Computed values

When a neutral vacancy on the Hf sublattice (V<sub>Hf</sub>) in Pd<sub>9</sub>NbHf<sub>2</sub> (space group No. 123) (24-atom cell, from the pure elements) is calculated with AM05 (remark: doubtful: it includes the strain energy of another functional's geometry), the formation energy is 3.1 eV.
When the (110) surface plane of GaAgPtMg (space group No. 216) (8.9 Å film) is calculated with MS-PBEl (remark: doubtful: it includes the strain energy of another functional's geometry), the surface energy γ is 0.9 J/m2.
When undoped SnO2 (P42/mnm) is measured, the band gap is 3.5 eV (approximate). When a Ge atom occupying a Sn lattice site (Ge<sub>Sn</sub>) in cubic tin dioxide (space group No. 205) (1 in 16) is calculated with HSE06, the calculated largest eigenvalue gap in the neighborhood of the Fermi level is 2.652 eV and the calculated gap between the highest occupied and lowest unoccupied levels is 2.652 eV.
We ran LDA on Au<sub>2</sub>MgCa (space group No. 166) (remark: doubtful: it includes the strain energy of another functional's geometry) and found that its formation enthalpy is -0.7 eV/atom.
When the (100) surface plane of Th<sub>2</sub>NSbO (space group No. 119) (12.0 Å film) is calculated with SCAN+rVV10, the vacuum work function is 3.2 eV.
When an Y atom occupying a La lattice site (Y<sub>La</sub>) (next to 3 As and 3 Se) in La<sub>8</sub>As<sub>4</sub>PSe<sub>3</sub> (space group No. 166) (1 in 16) is calculated with optB88-vdW, the electronic density of states near the Fermi level (within about 0.4 eV) is 0.379 states/eV per atom.
As measured, InP (F-43m) has an electron affinity of 4.3 eV ((100) face, cleaned and annealed surface, UV photoemission). We ran HSE12s on the (100) surface plane of indium phosphide (space group No. 136) (10.8 Å film) and found that its electron affinity is 3.8 eV.
We ran r2SCAN on O substituting for F (site 1 of 3) in CaCuF5 (space group C2/c) (10% O) (remark: not the ground state) and found that its a is 8.931 Å, its cell length b is 6.437 Å, its c lattice constant is 7.485 Å, its mean distance between the dopant and its 2 nearest neighbours is 1.927 Å and its relative change in volume per atom is 0.959 %.